{"compound": "Cd2SrBaAs4O14", "space_group": "P1", "method": "DFT-r2SCAN", "remark": "doubtful: it includes the strain energy of another functional's geometry", "energy of mixing from BaCdAs2O7 and SrCdAs2O7 in the P-1 structure [meV/atom]": 4.398}